First-principles data

BiO<sub>3</sub>Sc [R3c] (temperature: 300 K) was studied in r2SCAN meta-GGA, where its cubic forces at classical thermal displacements percent of harmonic equals 16, its four phonon percent of heat carrying phonons scattering equals 21 and its tunnelling percent of conductivity equals 15. Within r2SCAN meta-GGA, BaO<sub>6</sub>SnTe [P312] (temperature: 600 K) is found to have a cubic forces at classical thermal displacements percent of harmonic of 19, a four phonon percent of heat carrying phonons scattering of 12 and a tunnelling percent of conductivity of 8. CaLiMgN<sub>3</sub>Si [C2/m] (temperature: 600 K) was studied in r2SCAN meta-GGA, where its cubic forces at classical thermal displacements percent of harmonic equals 20, its four phonon percent of heat carrying phonons scattering equals 18 and its tunnelling percent of conductivity equals 29. SmBS3 [Pna21] (at 600 K) was studied in r2SCAN meta-GGA, where its cubic forces at classical thermal displacements percent of harmonic equals 23, its four phonon percent of heat carrying phonons scattering equals 21 and its tunnelling percent of conductivity equals 27. Within r2SCAN+rVV10, SrCaZnSb2 [Cmc21] (at 600 K) is found to have a cubic forces at classical thermal displacements percent of harmonic of 28, a four phonon percent of heat carrying phonons scattering of 19 and a tunnelling percent of conductivity of 21. Within r2SCAN meta-GGA, GaPSZn [R3m] (temperature: 600 K) is found to have a cubic forces at classical thermal displacements percent of harmonic of 24, a four phonon percent of heat carrying phonons scattering of 19 and a tunnelling percent of conductivity of 1. ZnAlCrO4 [Imma] (at 300 K) was studied in r2SCAN+U, where its cubic forces at classical thermal displacements percent of harmonic equals 14, its four phonon percent of heat carrying phonons scattering equals 3 and its tunnelling percent of conductivity equals 1. D019 Ir<sub>3</sub>W (temperature: 600 K) was studied in r2SCAN meta-GGA, where its cubic forces at classical thermal displacements percent of harmonic equals 18, its four phonon percent of heat carrying phonons scattering equals 29 and its tunnelling percent of conductivity equals 3.